Calculated properties

SCAN gives ordered Si0.5Sn0.125Ge0.375 (space group No. 11) (remark: doubtful: it includes the strain energy of another functional's geometry) a ΔE_mix vs. R-3m SiSn and R-3m SiGe of 20.05 meV per atom.